First-principles data

diffusive transport of fluorine along the Σ5[001](210) symmetric tilt GB in molybdenum (bcc) by RPBE (remark: the same calculation in r2SCAN missed its lab check) → energy of the substitutional F above the most stable state of F there 0.00 eV, energy of the interstitial F above the most stable state of F there 0.13 eV